Simulation summary

amorphous HfO2 with 6.7 OH per nm², inhibitor layer of (dimethylamino)dimethyl(3,3,3-trifluoropropyl)silane (bound by SiMe2(C2H4CF3)(NMe2) + H* → SiC5H10F3* + C2H7N), 1.19 nm² cell
functional: r²SCAN+rVV10
remark: this method missed its lab check on layers' densities and losses; one patch of a glass that a learned potential made
reaction energy per added molecule from 0 to 0.8 per nm²: -1.41 eV

bare (100) face of TiN, reaction CCTBA → Co2(CO)6* + C6H10* (CCTBA = dicobalt hexacarbonyl tert-butylacetylene) at a full inhibitor layer of butanethiol (bound by BuSH → C4H9S* + ½ H2; 5.6 per nm²), less one molecule per cell,, 1.78 nm² cell
functional: r²SCAN+rVV10
remark: not checked against measurements; a surface atom is drawn up, over an unknown barrier; from a constrained structure, not a true saddle; its electronic state is in doubt; the inhibitors move aside, over an unknown barrier; the reference layer relaxed to a lower form
ΔE‡ (from the adsorbed state): 7.05 eV